{"formula": "beta-WSi2", "xc": "HSE06+SOC", "Seebeck coefficient S (undoped, DOS scattering, 300 K) [μV K⁻¹]": -136, "Seebeck coefficient S (undoped, DOS scattering, 600 K) [μV K⁻¹]": 14, "Seebeck coefficient S (undoped, DOS scattering, 900 K) [μV K⁻¹]": 80}
{"formula": "zinc-blende ZnSe", "sg": "F-43m", "xc": "r2SCAN+SOC", "Seebeck coefficient S (undoped, DOS scattering, 900 K) [μV K⁻¹]": -966}
{"formula": "BaBi2O5", "sg": "Cmcm", "xc": "r2SCAN+SOC", "remark": "The undoped crystal's own electrons and holes change the coefficient by 10 μV/K or more up to 10²⁰ per cm³ at 300 K, up to 10²¹ at 600 K and up to 10²¹ at 900 K, and the second set's often at heavier doping and lower temperature too. Those values, of which some even have their sign reversed, hang on the overlap, and on giving electrons and holes the same relaxation time. r2SCAN can close a real gap. HSE06 gives these bands no gap", "Seebeck coefficient S (undoped, DOS scattering, 300 K) [μV K⁻¹]": -35, "Seebeck coefficient S (undoped, DOS scattering, 600 K) [μV K⁻¹]": -38, "Seebeck coefficient S (undoped, DOS scattering, 900 K) [μV K⁻¹]": -33}
{"formula": "Tm2CdGe2", "sg": "P4/mbm", "xc": "r2SCAN+SOC", "remark": "The undoped crystal's own electrons and holes change the coefficient by 10 μV/K or more up to 10²¹ per cm³ at 300 K, up to 10²¹ at 600 K and up to 10²¹ at 900 K, and the second set's often at heavier doping and lower temperature too. Those values, of which some even have their sign reversed, hang on the overlap, and on giving electrons and holes the same relaxation time. r2SCAN can close a real gap. In the DFT code and without spin-orbit coupling, HSE06 gives these bands no gap", "Seebeck coefficient S (undoped, DOS scattering, 300 K) [μV K⁻¹]": -3, "Seebeck coefficient S (undoped, DOS scattering, 600 K) [μV K⁻¹]": 0, "Seebeck coefficient S (undoped, DOS scattering, 900 K) [μV K⁻¹]": 4}